DFT results

Calculations on Hf2SnSiO8 (I-4m2, no. 119) (+2.4% axial strain along [110] at fixed cross-section) with PBE yield a mean nearest-neighbour distance of 1.865 Å, a shortest Si–neighbor distance in the first coordination shell of 1.665 Å and a maximum first-shell bond length around silicon of 1.665 Å.
With PBEsol, we obtain for a nanosheet of PdNb2S6 (both in-plane lattice constants changed by +1%) a mean nearest-neighbour distance of 2.394 Å, a vertical height h between the lowest and highest atoms of 3.610 Å, a shortest S–neighbor distance in the first coordination shell of 2.325 Å and a maximum first-shell bond length around sulfur of 2.592 Å.
Calculations on GdV2Ge2 (I4/mmm, no. 139) (with the lattice vectors of GdMn2Ge2) with PBE yield a mean nearest-neighbour distance of 2.578 Å and an average distance from the V site to its 4 nearest neighbors of 2.486 Å.
Calculations on Li8SiO6 (P63cm) (+1.5% shear strain between [11-20] and [1-100]) with PBEsol yield a mean nearest-neighbour distance of 1.838 Å, a shortest O–neighbor distance in the first coordination shell of 1.642 Å and a maximum first-shell bond length around oxygen of 2.036 Å.
Calculations on zinc metasilicate (ZnSiO3) (C2/m, no. 12) (+3% axial strain along [010] at fixed cross-section) with PBE yield a mean nearest-neighbour distance of 1.779 Å, a shortest Si–neighbor distance in the first coordination shell of 1.671 Å and a maximum first-shell bond length around silicon of 2.025 Å.
With PBE, we obtain for InAl2Sb3 (P3m1, no. 156) (with the lattice vectors of InGa2Sb3) a mean nearest-neighbour distance of 2.716 Å and an average distance from the Al site to its 4 nearest neighbors of 2.721 Å.
Calculations on Li2GeWO6 (P4/m, no. 83) (with the lattice vectors of Li2PbWO6) with PBEsol yield a mean nearest-neighbour distance of 2.079 Å and an average distance from the Ge site to its 6 nearest neighbors of 1.993 Å.
With PBE, we obtain for CoNi3Si4 (Pm) (+3% uniaxial strain along [010], other dimensions held) a mean nearest-neighbour distance of 2.294 Å, a shortest Co–neighbor distance in the first coordination shell of 2.278 Å and a maximum first-shell bond length around cobalt of 2.381 Å.